compound	symmetry	functional	result
Au2SrO2	I4_1/amd, No. 141	MACE-MPA-0 (machine-learned potential)	formation energy -1.21 eV per atom
IrLa	P6_3/mmc, No. 194	MS-PBEl	calculated band gap 0.00 eV